Computed values

compound & symmetry & case & functional & remark & result \\
\hline
the reaction SiH3N(CH3)2* → N(CH3)2* + SiH3* on Ni-terminated δ-Ni2Si(100) (axes b < a < c) precovered with 22.9 Ni per nm² & - & 1.05 nm² cell & harmonic transition-state theory on r2SCAN+rVV10//rev-vdW-DF2 & the same calculation in rev-vdW-DF2 missed its lab check on clean surfaces' barriers; may include the slab's own magnetism; may be too fast, as any rise to the separated fragments isn't counted & log10 of the reaction probability per collision from the gas (300 °C) 0.0 \\
adsorbed Si$_{3}$H$_{8}$ → adsorbed SiH$_{3}$SiHSiH$_{3}$ + adsorbed H on Co/Si-terminated CoSi(100) bearing 1.3 iPr-amd ligands per nm² & - & 1.56 nm² cell, iPr-amd: N,N'-diisopropylacetamidinate & rev-vdW-DF2 & this method missed its lab check on clean surfaces' barriers; an adsorbate has partly split; an adsorbed state may be short-lived; it may split as it lands & activation barrier from the adsorbed reactant 0.24 eV \\
bare GaAs (110) substrate & - & Si atom (in Cl2HSi; bonded to H and 2 Cl, and to As of the surface) of reacted SiHCl3 (split into Cl2HSi (on As) and Cl (on Ga)), surface concentration Γ = 0.74 nm⁻² & PBEsol ΔSCF on r2SCAN+rVV10 geometries & its lab check passed, but had no case like this; other products may be lower & core-level Si 2p3/2 binding energy (from the vacuum level of the adsorbate-free surface, calibrated to one measured line) 106.84 eV \\
Si-doped GaAlAs$_{2}$ (P-4m2, 3.12% of Ga sites substituted, 3.4×10²⁰ cm⁻³) & - & atomically ordered alloy, neutral dopants on a regular lattice, r2SCAN cell of the dopant-free crystal, SOC off & TASK on r2SCAN geometries & not checked against measurements & Fermi level above the conduction band edge (undoped host with as many electrons in rigid bands) 0.369 eV; density of states at the Fermi level (undoped host with as many electrons in rigid bands) 2.9e+21 per eV per cm³ \\
bilayer of ZrSSe (S-Zr-Se from the bottom) in AbC AbC stacking & - & stacking listed bottom to top, anions in uppercase & rev-vdW-DF2 & not checked against measurements; sensitive to the choice of valence shells & interlayer spacing between the facing atomic planes 2.950 Å \\
the reaction CH3CH(CH3)OH* → CH3C(CH3)OH* + H* on Rh(111) precovered with 1.9 acac per nm² & - & 1.57 nm² cell, acac: acetylacetonate & harmonic transition-state theory on RPBE//rev-vdW-DF2 & the barrier may be too high, as the path starts above the reactants' lowest state; any barrier to entering the layer is left out; may be too fast, as any rise to the separated fragments isn't counted & log10 of the reaction probability per collision from the gas (300 °C, if the layer doesn't block it) -18.3 \\
SiBrI$_{3}$(ads) → SiI$_{3}$(ads) + Br(ads) on HfSi(210) (Si termination, b < c < a setting) & - & - & rev-vdW-DF2 & it probably has a faster way to split; a reactant or product has no intact minimum & Br-Si distance in the transition state (breaking bond) 2.92 Å; magnitude of the transition state's imaginary frequency (rigid slab) 11 cm-1; net Bader charge on the adsorbate in the transition state -1.43 e \\
MoOCl$_{4}$(ads) on Al-precovered Mo(321) with an Al areal density of 5.4 × 10^14 cm⁻² & - & periodic surface cell of 1.11 square nanometres & rev-vdW-DF2 & an adsorbed state may be short-lived; it may split as it lands & net Bader charge on the adsorbate -2.90 e; work function change on adsorption 0.73 eV; highest harmonic wavenumber of the adsorbate 497 cm-1 \\
α-cristobalite SiO$_{2}$(101) surface with 4.9 single silanol groups per nm² & - & C atom (in C7H9Mn; bonded to H, 2 C and Mn; one of 4 alike) of the adsorbed product of the step O-H* + Mn(EtCp)2 → O-Mn(EtCp)* + EtCpH, surface concentration Γ = 0.61 nm⁻² & HSE06 ΔSCF on r2SCAN+rVV10 geometries & its lab check passed, but had no case like this; the product may have lower forms & core-level C 1s binding energy (from the vacuum level of the adsorbate-free surface, calibrated to one measured line) 289.43 eV \\
As dangling bond (backed by one Al, one Ga and one In) with Se in place of the As near the interface of Al2O3 on As-terminated In0.5Ga0.5As(001) & - & within In$_{0.5}$Ga$_{0.5}$As at 0.8 Å from interface 2, formed by Al$_{2}$O$_{3}$ and the lower In$_{0.5}$Ga$_{0.5}$As(001) surface terminated by arsenic & HISS & one site in one model; shallow levels aren't counted & stable charge across the gap of In0.5Ga0.5As 0.00 e \\
splitting of surface-bound CH$_{3}$OH into surface-bound CH$_{3}$O and one H adatom on Ru(10$\bar{1}$5) with C6H5C2H5 preadsorbed at an areal density of 1.8 nm⁻² & - & 1.69 nm² cell, PhEt: ethylbenzene & harmonic transition-state theory on optB88-vdW//rev-vdW-DF2 & the same calculation in rev-vdW-DF2 missed its lab check on clean surfaces' barriers & log10 of the forward rate constant in s⁻¹ (200 °C) 10.1; log10 of the forward rate constant in s⁻¹ (300 °C) 10.5; log10 of the forward rate constant in s⁻¹ (400 °C) 10.8; log10 of the backward rate constant in s⁻¹ (300 °C, per site at unit coverages) 0.4 \\
splitting of CHCCHCC* into CHCC* and CHC* on the NiAl(100) surface with aluminum as the outermost layer & - & - & r2SCAN+rVV10//rev-vdW-DF2 & the same calculation in rev-vdW-DF2 missed its lab check; the barrier may be too low, as DFT didn't follow the whole path & activation barrier from the adsorbed reactant 1.39 eV \\
free-standing α-Al$_{2}$O$_{3}$(0001) slab (corundum, R$\bar{3}$c) with 7 cation layers & - & 2×2 surface cell of 78 Å² with 1 Sc on Al sites in the second cation layer from the surface, unterminated, Miller indices referred to a 4.8 × 4.8 × 13.0 Å cell & PBEsol on r2SCAN+rVV10 geometries & the same calculation in r2SCAN+rVV10 missed its lab check & segregation energy from the film's middle (negative if favorable) -0.065 eV per Sc \\
an O vacancy with added N near the interface of amorphous SiO2 on amorphous InGaZnO4 (model 2) & - & 1.2 Å into the amorphous InGaZnO4 from interface 1 & hybrid DFT (HSE06) & one site in one model; the defect moves or rebonds away from this site; a nearby site is lower; a lower state of another sort isn't counted; a lower structure may be missing; not checked against measurements & binding energy (positive if bound) relative to a free N atom (Fermi level at the CBM of amorphous InGaZnO4) 3.75 eV \\
ZrSiO4 & I41/amd & P on Si's site next to a vacancy of Si, charge 0, Cs symmetry, local vibrational mode: the 2nd highest of 2 & DFT (r2SCAN) & may lie within the host's longitudinal optical band & share of the mode's kinetic energy (on the defect's P) 0.27; share of the mode's kinetic energy (on an O 1.53 Å from the defect's P, the higher in share of 2 such) 0.14; share of the mode's kinetic energy (on an O 1.53 Å from the defect's P, the lower in share of 2 such) 0.14; share of the mode's kinetic energy (on an O 1.55 Å from the defect's P, the higher in share of 2 such) 0.07; share of the mode's kinetic energy (on an O 1.55 Å from the defect's P, the lower in share of 2 such) 0.05; angle of the motion from the c axis (for the defect's P) 3 degrees \\
gaseous Al(iBu)3 & - & name: triisobutylaluminium (TIBA) & binary-encounter-Bethe (BEB) theory on Hartree-Fock orbitals with an ωB97M-V threshold & this method missed its lab check & peak total electron-impact ionization cross section 35.5 Å² \\
near-interface V_O–Cl defect in the a-SiO$_{2}$/β-Ga$_{2}$O$_{3}$($\bar{2}$01) stack & - & 1.0 Å inside β-phase Ga$_{2}$O$_{3}$ from interface #1 & hybrid DFT (HSE06) & one site in one model; shallow levels aren't counted & stable charge with the Fermi level at the VBM of β-Ga2O3 1 e; stable charge with the Fermi level at the CBM of β-Ga2O3 0.00 e \\
gas-phase complex formed between TaF$_{5}$ and CH$_{3}$C(O)OH before protolysis releases HF and leaves Ta(CH$_{3}$C(O)O)F$_{4}$ & - & calculated as a singlet & r2SCAN-D4//ωB97X-D3(BJ) & not checked against measurements & enthalpy at 298 K relative to the separated reactants -123.6 kJ/mol \\
ligand-exchange intermediate for IrCl(CO)3(g) + AlI3(g) → IrI(CO)3(g) + AlClI2(g) & - & on the singlet surface but off the reaction path, with the old bonds as well as the new & PBE0-D3(BJ)//ωB97X-D3(BJ) & not checked against measurements & enthalpy at 298 K relative to the separated reactants -108.5 kJ/mol \\
($\bar{1}$11)-oriented monoclinic HfO$_{2}$ after surface hydroxylation (2.3 × 10¹⁴ terminal and 2.3 × 10¹⁴ bridging OH groups/cm²) & - & surface Hf atom (bonded to 7 O; 1.5 Å below the adsorbate-free surface's top heavy atom) beside intact adsorbed WCl6, surface concentration Γ = 0.76 nm⁻² & r2SCAN ΔSCF on r2SCAN+rVV10 geometries & its lab check passed, but had no case like this; its calibration, in a metal, may not carry over; at best metastable, as a reacted form is lower; a bond of the surface opens; less sure for a transition metal in a compound & core-level Hf 4f7/2 binding energy (from the vacuum level of the adsorbate-free surface, calibrated to one measured line) 21.05 eV \\
monoclinic IGZO (InGaZnO$_{4}$) & P2/m & Mn substitutional on Ga (MnGa), Ga and Zn ordered in rows, charge -1, spin 5/2, about Cs symmetry, nucleus: Mn with 5 O at 2.06 to 2.27 Å, part of the defect and with the most spin & hybrid DFT (HSE06) & not checked against measurements; rough, as it's sensitive to the k-mesh; the sign means little, as η is near 1 & quadrupole coupling eQVzz/h of ⁵⁵Mn -12.5 MHz; field-gradient asymmetry η 0.99 \\
regular Si-N bond near the nitrided SiO$_{2}$/4H-SiC interface on the polar faces & - & 0.3 Å into the amorphous SiO2 from interface 1, the Si face, (0001), of 4H-SiC against nitrided SiO2, total charge 0, reaction: Si-N + HF → Si-F + H-N & r2SCAN+rVV10 & one path at one site in one model; an end point may not be fully relaxed; not checked against measurements & energy of the final state relative to the neutral site alone and HF in the gas 0.70 eV \\
gaseous Ru(dmae) & - & name: (2-dimethylaminoethoxo)ruthenium & G0W0@ωB97X-D3(BJ)//ωB97X-D3(BJ) & not checked against measurements; a ground state's spin is unsure & binding energy of occupied level 1 (counted from the highest, with levels of like energy grouped) 5.5 eV; binding energy of occupied level 2 (counted from the highest, with levels of like energy grouped) 5.9 eV; binding energy of occupied level 3 (counted from the highest, with levels of like energy grouped) 6.0 eV; binding energy of occupied level 4 (counted from the highest, with levels of like energy grouped) 6.5 eV; binding energy of occupied level 5 (counted from the highest, with levels of like energy grouped) 6.6 eV; binding energy of occupied level 6 (counted from the highest, with levels of like energy grouped) 6.9 eV \\
alpha-aluminum oxide & R$\bar{3}$c & interstitial Mo (Mo$_{i}$), charge +1, spin 1/2, about Ci symmetry, nucleus: Al with 6 O at 1.84 to 1.98 Å, 3.69 Å from the atom with the most spin, mean of 2 alike & r2SCAN on HSE06 geometries & - & net spin on the atom (in its Voronoi cell) 0.001 electrons \\
amorphous indium gallium oxide with an atomic In:Ga ratio of 1:2 & - & In atom (bonded to 5 O; to 6 O without the defect; 3.60 Å from the defect) at interstitial H (charge -1; as H on metal; nearest metals Ga at 1.7 Å, In at 1.9 Å, Ga at 3.1 Å, Ga at 3.2 Å and In at 3.2 Å) & DFT (r2SCAN) & such values missed their lab check, which had only other elements; a learned potential made the glass; usually not the lowest form at this charge; includes a lasting rearrangement of the glass & quadrupole coupling C_Q of ¹¹⁵In 322 MHz; field-gradient asymmetry η 0.81 \\
amorphous gallium zinc oxide with an atomic Ga:Zn ratio of 1:2 & - & Zn atom (bonded to 4 O; 3.32 Å from the defect) at an O vacancy holding one H (charge -1; as H on metal; the missing O was bonded to 1 Ga and 3 Zn; nearest metals Zn at 1.3 Å, Ga at 1.7 Å, Zn at 2.0 Å, Zn at 2.1 Å and Zn at 3.2 Å) & DFT (r2SCAN) & not checked against measurements; a learned potential made the glass; it may ionize in a larger cell; metals trap two of the electrons, and in HSE06 such forms are almost never as stable as charge +1; without the cell's charged background, about 0.2 eV higher per unit of positive charge; with the core hole its sign may differ & initial-state Zn 1s binding-energy shift (relative to its element's mean in the defect-free film) 0.05 eV; initial-state Zn 1s binding-energy shift (relative to the same atom without the defect) -0.09 eV \\
breaking of the Si-N bond of the SiN_x model cluster SiF$_{3}$-NHSiF$_{3}$ by the HF/H$_{3}$O⁺ pair in water & - & 3 additional explicit water molecules, 1 M preassociated etchant, associative pathway & PBE0-D3(BJ)/SMD//B3LYP-D4 & this method missed its lab check; rough, as its top isn't a saddle; ωB97M-V's Si-N barriers are far below those from measured etch rates & Gibbs energy barrier at 25 °C (largest rise from the reactants or any minimum reached first) 31.8 kJ/mol; log10 of the Eyring rate per bond in s⁻¹ (25 °C, 1 mol/L of preassociated etchant) 7.2 \\
amorphous In-Ga-Zn oxide (In:Ga:Zn = 4:1:1) & - & O atom (bonded to 1 In and 2 Ga; 2.60 Å from the defect) at interstitial H (charge +1; as a hydroxyl; nearest metals Ga at 2.7 Å, Ga at 2.7 Å, In at 2.8 Å, In at 2.8 Å and In at 3.0 Å) & HSE06 on r2SCAN geometries & such values missed their lab check; a learned potential made the glass & quadrupole coupling C_Q of ¹⁷O 5.92 MHz \\
gas-phase dissociative electron attachment e⁻ + BMe2(NiPr2) → BMe2⁻ + NiPr2 & - & - & ωB97M-V//ωB97X-D3(BJ) & not checked against measurements & thermochemical threshold energy at 0 K 5.10 eV \\
initially clean W(110) surface with F at a coverage of 14.2 × 10¹⁴ cm⁻² & - & recoil ejection of F from the surface, outermost surface F, 2-fold coordinated to W, kicked straight out along the normal, lateral cell area 0.85 nm², 0 K & r2SCAN+rVV10 on r2SCAN geometries & the same calculation in r2SCAN missed its lab check on differences between elements' cohesive energies & frozen-atom removal energy (to take neutral F far away with every atom frozen) 5.41 eV \\
Si-N cleavage reaction in silicon nitride wet etching by aqueous HF$_{2}$⁻ (model cluster Si(NH$_{2}$)$_{3}$-NH$_{2}$) & - & no added explicit waters, c(etchant) = 1 mol dm⁻³, alternative associative mechanism, the lowest path found being another & DLPNO-CCSD(T)/CBS//B3LYP-D4 plus ωB97M-V/SMD solvation & this method missed its lab check; with so few waters the barrier may be far off; ωB97M-V's Si-N barriers are far below those from measured etch rates & Gibbs energy barrier at 25 °C (largest rise from the reactants or any minimum reached first) 74.1 kJ/mol \\
Si(110) slab with H atoms on the remaining surface sites & - & band of the bend of SiH bonded to Ge and two Si (mixed with the bend of SiH bonded to three Si; 2 modes per cell) at the reacting site after the step SiHCl3(g) → SiHCl2* + Cl* (at two bonded surface atoms (bare Ge and bare Ge)), slab model with a cell area of 1.3 nm² & r2SCAN+rVV10 & not checked against measurements; the product may have lower forms & infrared intensity (per cell, field normal to the surface) 0.1 km/mol \\